Simulation summary

Compound, Symmetry, System, Theory, Remark, Surface energy [J/m²]
BaAu2InSn intermetallic, "P4/nmm, #129", "(110) slab, 9.8 Å film", GGA-PBEsol, -, 0.7
hafnium nickel silicide Hf2NiSi2, "P4/mbm, #127", "(100) slab, 12.3 Å film", vdW-DF-cx, doubtful: it includes the strain energy of another functional's geometry, 2.4
AlB2-type TaB2, "P6/mmm, #191", "(10-11) slab, 8.3 Å film", PET-OMat-S (machine-learned potential), -, 1.7
Cd5Se3Te2, "I-4m2, #119", "(100) slab, 8.8 Å film", GGA-PBEsol, -, 0.3
CuAuSn intermetallic, "I4/mmm, #139", "(100) slab, 4.1 Å film", HSE06, doubtful: it includes the strain energy of another functional's geometry, 0.9
BaAg5Zn2, Immm, "(010) surface, 7.6 Å film", GGA-PBEsol, -, 0.9
strontium lanthanum germanide SrLaGe4, "I-4m2, #119", "(100) slab, 6.7 Å film", PET-OMAD-S (machine-learned potential), -, 0.6
Ca2Mg6Y intermetallic, "P6/mmm, #191", "(10-10) slab, 7.9 Å film", PET-OMat-S (machine-learned potential), -, 0.6
yttrium tantalum nitride YTaN2, "Pnma, #62", "(010) slab, 8.0 Å film", HSE06, doubtful: it includes the strain energy of another functional's geometry, 2.1
yttrium copper sulfide YCuS2, "P2_12_12_1, #19", "(001) slab, 12.4 Å film", r²SCAN+D3(BJ)-ATM, -, 0.8
lithium strontium phosphide LiSrP, "P-6m2, #187", "(11-20) slab, 10.6 Å film", r²SCAN, -, 0.9
cesium barium cadmium selenide Cs2BaCd2Se4, "C2/m, #12", "(010) slab, 8.9 Å film", SevenNet-0+D3(BJ) (machine-learned potential), -, 0.5
BaCaZn intermetallic, "C2/m, #12", "(010) slab, 4.4 Å film", PET-OMAD-S (machine-learned potential), -, 0.4
TiRh5Zn2, I4/mmm, "(100) surface, 7.8 Å film", r²SCAN, -, 2.2
TiSiGe, "P2/c, #13", "(001) slab, 4.2 Å film", PET-MAD-S 1.6 (machine-learned potential), -, 1.8
hafnium zirconium gallium antimonide Hf3Zr3GaSb2, "P-62m, #189", "(10-10) slab, 13.0 Å film", r²SCAN, -, 1.8
BaSrSi, F-43m, "(110) surface, 13.6 Å film", LDA, -, 0.7
SnHfSe2Te2, "C2/m, #12", "(100) slab, 18.6 Å film", WC, doubtful: it includes the strain energy of another functional's geometry, 0.1
MgSc2Pt2 intermetallic, "P4/mbm, #127", "(100) slab, 3.7 Å film", GGA-PBEsol, -, 1.6
MnFe5Ni4 intermetallic, "P4mm, #99", "(110) slab, 3.4 Å film", MEAM (force field), -, 2.1
CaRhSn2, Cmcm, "(001) surface, 14.9 Å film", MACE-MPA-0 (machine-learned potential), -, 0.8
hexagonal La2O3, -, "(10-11) slab, 5.9 Å film", r²SCAN+D3(BJ)-ATM+SOC, doubtful: it includes the strain energy of another functional's geometry, 1.2
LaNiCuAl2 intermetallic, "P4/nmm, #129", "(100) slab, 6.3 Å film", GGA-PBEsol, -, 1.4
magnesium titanium nitride MgTi4N5, "Immm, #71", "(001) slab, 7.5 Å film", GGA-PBEsol, -, 3.3